Simulation summary

Q: What does MACE-MPA-0+D3(BJ) (machine-learned potential) give for MgCd2ZnO4 in P3m1 (-1.5% equibiaxial strain in (0001))?
A: The E_strained − E_unstrained is 2.732 meV atom⁻¹ and the average in-plane stress (tensile positive) is -2.099 GPa.

Q: What does DFT (LDA) give for rutile MgF2 in P42/mnm (+1% biaxial strain in the (001) plane)?
A: The E_strained − E_unstrained is 1.309 meV atom⁻¹ and the average in-plane stress (tensile positive) is 1.933 GPa.